Calculated properties

(100)-oriented tetragonal ordered CdS0.2Se0.8 surface (space group I-4m2, tetragonal), 4.3 Å film / r2SCAN+rVV10 / electron affinity: 3.73 eV
MgHgSe2 (space group Pna21), (100) surface, 7.4 Å film / hybrid DFT (HSE06) / electron affinity: 4.03 eV
Sn2Ge3Se2Te3 (space group R3m), (11-20) surface, 8.3 Å film / SCAN / electron affinity: 4.11 eV
Hg2Zn2SeTe3 (space group P3m1), (11-20) surface, 6.6 Å film / hybrid DFT (HSE06) / electron affinity: 3.73 eV
(001)-oriented orthorhombic Ba5 P4 surface (space group Cmce, orthorhombic), 16.7 Å film / HSE12s / electron affinity: 1.17 eV
(100)-oriented monoclinic Cl1 Na1 O2 surface (space group C2/c, monoclinic), 11.6 Å film / DFT (r2SCAN) / electron affinity: 2.38 eV
(11-20)-oriented rhombohedral Cd1 Hg3 S2 Te2 surface (space group R3m, rhombohedral), 8.7 Å film / DFT (r2SCAN) / electron affinity: 4.35 eV
(001)-oriented monoclinic Br3 Cs1 Zn1 surface (space group C2/m, monoclinic), 11.6 Å film / HSE12s / electron affinity: 1.99 eV
(11-20)-oriented trigonal Cl6 Ge1 Rb1 Sc1 surface (space group P312, trigonal), 6.7 Å film / DFT (r2SCAN) / electron affinity: 3.41 eV
rhombohedral yttrium bromide (space group R-3, rhombohedral), 2D sheet, 3 layers / r2SCAN+D3(BJ) / electron affinity: 3.36 eV
(010)-oriented monoclinic La1 P2 Sb1 surface (space group Cm, monoclinic), 15.9 Å film / DFT (PBEsol) / electron affinity: 4.31 eV
(10-11)-oriented trigonal As2 Mg2 Sr1 surface (space group P-3m1, trigonal), 13.5 Å film / BEEF-vdW / electron affinity: 2.68 eV